At the HSE06 on r2SCAN geometries level, a Zn atom (with a share of the trapped electrons; neighbours O at 1.99, 1.99 and 2.04 Å; nearest metal Ga at 2.41 Å; 4.89 Å from the defect) at an O vacancy holding one H (charge -1; as H on metal; the missing O was bonded to 1 Ga and 2 Zn; nearest metals Zn at 1.8 Å, Zn at 2.1 Å, Zn at 2.7 Å, Zn at 2.7 Å and Ga at 2.9 Å) in a-GaZnO (Ga:Zn = 1:5) (remark: such values missed their lab check; a learned potential made the glass; metals trap two of the electrons, and in HSE06 such forms are almost never as stable as charge +1) shows a C_Q(⁶⁷Zn) of -14.3 MHz and a quadrupole asymmetry parameter η of 0.56.

According to HSE06 on r2SCAN geometries, a Zn atom (bonded to 5 O; 3.81 Å from the defect) at an O vacancy (charge 0; the missing O was bonded to 2 In, 1 Ga and 1 Zn; nearest metals Ga at 1.4 Å, In at 2.0 Å, Zn at 2.5 Å, In at 2.7 Å and Zn at 3.2 Å) in InGaZnO$_4$ in the amorphous state (remark: such values missed their lab check; a learned potential made the glass) has a C_Q(⁶⁷Zn) of 40.5 MHz.

At the r2SCAN meta-GGA level, a Zn atom (bonded to 4 O at 1.94 to 2.08 Å) in amorphous indium gallium zinc oxide with an atomic ratio of In:Ga:Zn = 4:1:1 (defect-free, quenched sample 3) (remark: such values missed their lab check; a learned potential made the glass) shows a C_Q(⁶⁷Zn) of 14.5 MHz and a quadrupole asymmetry parameter η of 0.87.

According to r2SCAN with semicore states, a Zn atom (bonded to 4 O at 1.95 to 2.02 Å) in a-GaZnO (Ga:Zn = 1:2) (defect-free, quenched sample 2) (remark: such values missed their lab check; a learned potential made the glass) has a C_Q(⁶⁷Zn) of 8.1 MHz.